Crystal  Case  Functional  Remark  Soft phonon frequency for polarization along a [cm^-1]  Frequency of the soft mode polarized along b [cm^-1]  Soft-mode frequency (E ∥ c) [cm^-1]  Soft-mode dielectric strength normalised to the sum over all polar phonons (E ∥ a)  Fraction of the b-axis ionic permittivity due to the soft mode  Soft-mode share of the c-axis lattice permittivity
Sr-substituted rutile TiO2 (8-f.u. supercell, 2 Sr_Ti, 2 oxygen vacancies)  lowest-energy config. found, stress = 0, SG P1, ideal rutile axes, a ≤ b  LDA  the same calculation in r2SCAN+rVV10 missed its lab check; the rutile cell is probably only metastable; the rutile cell is partly reconstructed; functionals give different forms of the rutile cell; undoped rutile TiO2 comes out much too soft  136  282  367  0.10  0.07  0.10
SrHfO3 perovskite with 1 Sr on Hf sites and 1 oxygen vacancy per 8 f.u.  minimum-energy configuration among those sampled, fully optimized, P1 symmetry, a ≤ b ≤ c in pseudocubic notation  LDA  the same calculation in r2SCAN+rVV10 missed its lab check  136  196  205  0.09  0.09  0.11
perovskite-structured GdScO3  P21/m phase, (001) film, biaxial strain of +2%, a ≤ b in pseudocubic notation  r2SCAN+rVV10  this method missed its lab check; r2SCAN+rVV10 missed a lab check of how strain shifts anatase's soft mode  95  120  168  0.11  0.52  0.20
perovskite-structured LaLuO3  P21/m phase, (001) film, biaxial strain of +1%, a ≤ b in pseudocubic notation  r2SCAN+rVV10  this method missed its lab check; r2SCAN+rVV10 missed a lab check of how strain shifts anatase's soft mode  128  89  128  0.19  0.35  0.21
rutile TiO2  (110) film at -0.5% biaxial strain, space group Cmmm, the ideal rutile cell's axes a ≤ b  LDA  the same calculation in r2SCAN+rVV10 missed its lab check; r2SCAN+rVV10 missed a lab check of how strain shifts anatase's soft mode; undoped rutile TiO2 comes out much too soft  117  117  99  0.65  0.65  0.19
perovskite-structured SrTiO3  (111) film at +3% biaxial strain, space group Cc, pseudocubic axes a ≤ b ≤ c  GGA-PBEsol  the same calculation in r2SCAN+rVV10 missed its lab check; the cell is polar, so this may be a frozen ferroelectric's response; r2SCAN+rVV10 missed a lab check of how strain shifts anatase's soft mode; omits the quantum motion that keeps real SrTiO3 non-polar  47  54  54  0.12  0.31  0.32
Ga-doped rutile TiO2 with 1 Ga replacing Ti and 1 interstitial H per 8 formula units  lowest-energy config. found, stress = 0, SG P1, ideal rutile axes, a ≤ b  LDA  the same calculation in r2SCAN+rVV10 missed its lab check; undoped rutile TiO2 comes out much too soft  59  59  109  0.25  0.23  0.51
perovskite-structured CaHfO3  P-1 phase, (110) film, biaxial strain of 0%, a ≤ b in pseudocubic notation  LDA  the same calculation in r2SCAN+rVV10 missed its lab check; r2SCAN+rVV10 missed a lab check of how strain shifts anatase's soft mode  82  183  183  0.36  0.21  0.22
perovskite-structured SrSnO3  film orientation (001), biaxial strain +3%, space group Pnma (No. 62), pseudocubic frame with a ≤ b  GGA-PBEsol  the same calculation in r2SCAN+rVV10 missed its lab check; r2SCAN+rVV10 missed a lab check of how strain shifts anatase's soft mode  139  139  126  0.17  0.17  0.45
Ga-doped rutile TiO2 with 2 Ga replacing Ti and 1 O vacancy per 8 formula units  coherent epitaxial (101) film on RuO2, most stable of the arrangements tested, P1 structure, in the ideal rutile frame  GGA-PBEsol  the same calculation in r2SCAN+rVV10 missed its lab check; for one orientation of the dopants; r2SCAN+rVV10 missed a lab check of how strain shifts anatase's soft mode; undoped rutile TiO2 comes out much too soft  66  66  133  0.24  0.18  0.22
rutile-phase TiO2 with 1 substitutional Ce on the Ti sublattice per 8-formula-unit supercell  stress-free, space group Cm, the ideal rutile cell's axes a ≤ b  GGA-PBEsol  the same calculation in r2SCAN+rVV10 missed its lab check; functionals disagree on how polar it is; the cell is polar, so this may be a frozen ferroelectric's response; undoped rutile TiO2 comes out much too soft  190  190  82  0.36  0.36  0.12
perovskite SrHfO3  (001) film at -3% biaxial strain, space group I4/mcm, pseudocubic axes a ≤ b  r2SCAN+rVV10  this method missed its lab check; r2SCAN+rVV10 missed a lab check of how strain shifts anatase's soft mode  135  135  214  0.28  0.28  0.93